Computed values

We ran r2SCAN on orthorhombic Zr2Ir5Al in No. 55 and found that its mean Bader charge (Zr) is 1.84 e, its mean Bader charge (Ir) is -1.14 e and its mean Bader charge (Al) is 2.03 e.

When monoclinic SnIrSe3 in No. 11 is calculated with r2SCAN+rVV10, the mean Bader charge (Sn) is 1.01 e, the mean Bader charge (Ir) is 0.25 e and the mean Bader charge (Se) is -0.42 e.